Computed values

We ran PW91 on PbSi2CGe2 (#156) and found that its DOS within ~0.2 eV of EF is 0.306 states/eV per atom. We ran DFT (LDA) on HgZnGaBi2 (#10) and found that its DOS within ~0.2 eV of EF is 0.401 states/eV per atom.